DFT results

## amorphous GeS2, one CH4 molecule, at one cell's lowest site, centred 3.28 Å from the nearest atom of the undisturbed glass, closest contact H to S 2.98 Å
r²SCAN on r²SCAN+rVV10 geometries results
remark: not checked against measurements; a learned potential made the glass
solution energy (from the free gas, negative if bound): -0.04 eV

## WN (tungsten nitride) [Pm-3m, No. 221], interstitial S, lowest-energy site, S kicks out N and occupies its site, S coordinated by 4 W and 8 N, host N displaced off-lattice, S referenced to H2S with H2 as by-product
PBEsol on rescaled r²SCAN geometries results
remark: not checked against measurements; the lowest interstitial has a host atom off its site, which may take a high barrier to reach; in the undisturbed crystal it would dissolve less, bind to vacancies more strongly and perhaps move faster
solution energy (without zero-point energy): 2.99 eV
solution energy (with zero-point energy from r2SCAN): 2.93 eV

## TiSi2 (titanium silicide) [Cmcm, No. 63], Ga on the Ti site, chemical potentials bounded by the elemental phases or spontaneous vacancy formation, competing compounds not considered
DFT (r2SCAN) results
remark: not checked against measurements
solution energy (Ti-rich, Ga from bulk Ga): 4.72 eV
solution energy (Si-rich, Ga from bulk Ga): 3.30 eV

## interstitial Ag in Si-rich a-SiN:H (13 at.% H), q = 0, ensemble mean over amorphous models, lowest-energy site in each
HSE06 on r²SCAN geometries results
remark: not checked against measurements; the glass is a bond-switching model; the guest binds to a flaw of the glass in some cells
solution energy (against a free Ag atom): -0.19 eV

## one excess W atom in hydrogenated a-Si with 10% H, q = 0, ensemble mean over amorphous models, lowest-energy site in each
PBEsol on r²SCAN geometries results
remark: not checked against measurements; a learned potential made the glass; this method may prefer other sites
solution energy (against bulk W): -0.17 eV
solution energy (against a free W atom): -9.32 eV

## extra Ag atom in phosphosilicate glass with one P to eight Si, +2 charge state, Fermi level at the middle of the gap, averaged over supercells using the most stable site in each
HSE06 on r²SCAN geometries results
remark: not checked against measurements; the glass is a bond-switching model; an electronic state is unsure
solution energy (against a free Ag atom): 2.47 eV

## TiSi (titanium silicide) [Pnma, No. 62], Bi on the Ti site
PBEsol on r²SCAN geometries results
remark: not checked against measurements
solution energy (against bulk Bi and bulk Ti): 5.62 eV

## Hf [P6_3/mmc, No. 194], interstitial Cl, ground-state site, Cl–Hf coordination number 6, chlorine uptake from HCl with H2 evolution
DFT (r2SCAN) results
remark: not checked against measurements
solution energy (without zero-point energy): 0.19 eV
solution energy (with zero-point energy): 0.21 eV

## Ir [Fm-3m, No. 225], substitutional Bi atom
PBEsol on r²SCAN geometries results
remark: not checked against measurements
solution energy (against bulk Bi): 2.83 eV

## an extra Ni atom in amorphous Ta2O5, charge +2, Fermi level at mid-gap, mean over cells' lowest sites
PBEsol on r²SCAN geometries results
remark: not checked against measurements; a learned potential made the glass
solution energy (against bulk Ni): 0.53 eV
solution energy (against a free Ni atom): -4.93 eV

## Ta2C (tantalum carbide) [P-3m1, No. 164], In on the Ta site
optB86b-vdW on r²SCAN geometries results
remark: not checked against measurements
solution energy (against bulk In and bulk Ta): 3.33 eV

## Ti5Si3 (titanium silicide) [P6_3/mcm, No. 193], Y on the Ti site, lowest-energy inequivalent site
RPBE on r²SCAN geometries results
remark: not checked against measurements
solution energy (against bulk Y and bulk Ti): 0.80 eV

## TiC (titanium carbide) [Fm-3m, No. 225], Ir on the C site
PBEsol on r²SCAN geometries results
remark: not checked against measurements
solution energy (against bulk Ir and diamond): 5.84 eV

## ScAl intermetallic [Pm-3m, No. 221], one Ar atom captured by the Sc monovacancy, 8 Al and 6 Sc around Ar, counting the energy to form the vacancy, Ar dissolved from its own gas, removed Sc placed in a pure Sc reservoir
r²SCAN+rVV10 on rescaled r²SCAN geometries results
remark: not checked against measurements
solution energy (without zero-point energy): 4.92 eV
solution energy (with zero-point energy from r2SCAN): 4.95 eV

## TiAlN2 [I41/amd], interstitial Ar, most stable site, Ar takes a site of N and pushes that atom out, Ar next to 3 Al and 5 N and 3 Ti, host N displaced off the lattice sites, Ar taken from Ar gas
RPBE on rescaled r²SCAN geometries results
remark: not checked against measurements; the small cell strains the interstitial, raising its energy
solution energy (without zero-point energy): 13.64 eV
solution energy (with zero-point energy from r2SCAN): 13.70 eV

## interstitial La in amorphous Ti38B25N37, relaxed from the largest voids, site-averaged
PBEsol on r²SCAN geometries results
remark: not checked against measurements; a learned potential made the glass
solution energy (against bulk La): -0.52 eV

## Ta3N5 (amorphous), one Ar atom, lowest-energy site in one cell, centered 0.55 Å from the nearest atom of the pristine glass, shortest contact Ar–N 2.60 Å
PBE0-D3(BJ) on r²SCAN+rVV10 geometries results
remark: not checked against measurements; a learned potential made the glass; bonds of the glass change; counted from a lower form of the glass
solution energy (from the free gas, negative if bound): 1.39 eV

## CoSi (cobalt silicide) [P2_13, No. 198], one B atom captured by the Co monovacancy, B with 3 Co and 4 Si neighbors, incl. Co vacancy formation, μ_B from B2H6 with H2 as product, μ_Co from pure Co
PBEsol on rescaled r²SCAN geometries results
remark: not checked against measurements
solution energy (without zero-point energy): 3.90 eV
solution energy (with zero-point energy from r2SCAN): 3.55 eV

## Ni2Al3 intermetallic [P-3m1, No. 164], Sn on the Ni site, chemical potentials bounded by the elemental phases or spontaneous vacancy formation, competing compounds not considered
DFT (r2SCAN) results
remark: not checked against measurements
solution energy (Ni-rich, Sn from bulk Sn): 3.05 eV
solution energy (Al-rich, Sn from bulk Sn): 1.45 eV

## RuSi (ruthenium silicide) [Pm-3m, No. 221], Mo on the Si site, chemical potentials bounded by the elemental phases or spontaneous vacancy formation, competing compounds not considered
PBEsol on r²SCAN geometries results
remark: not checked against measurements
solution energy (Ru-rich, Mo from bulk Mo): 1.91 eV
solution energy (Si-rich, Mo from bulk Mo): 2.83 eV

## interstitial Zn in amorphous GeO2, +2 charge state, Fermi level at the middle of the gap, averaged over supercells using the most stable site in each
PBEsol on r²SCAN geometries results
remark: not checked against measurements; a learned potential made the glass
solution energy (against bulk Zn): -0.66 eV
solution energy (against a free Zn atom): -2.24 eV

## Ti2AlC (titanium aluminum carbide) [P6_3/mmc, No. 194], interstitial Ga
DFT (r2SCAN) results
remark: not checked against measurements
solution energy (against bulk Ga): 0.24 eV

## AuAl2 [Fm-3m], Na on Al's site
PBEsol on r²SCAN geometries results
remark: not checked against measurements
solution energy (against bulk Na and bulk Al): 1.33 eV

## extra Y atom in fluorosilicate glass (SiOF) with 7% F, +2 charge state, Fermi level at the middle of the gap, averaged over supercells using the most stable site in each
PBEsol on r²SCAN geometries results
remark: not checked against measurements; the glass is a bond-switching model
solution energy (against bulk Y): 0.52 eV
solution energy (against a free Y atom): -4.09 eV